## Ru [P63/mmc], B-H pair (interstitial B and interstitial H), 96-site supercell, B–H distance 4.26 Å, no shared host neighbors, B coordinated by 6 Ru and H by 6 Ru
PBEsol on rescaled r2SCAN geometries results
remark: not checked against measurements
binding energy Eb (positive values indicate an attractive interaction): 0.020 eV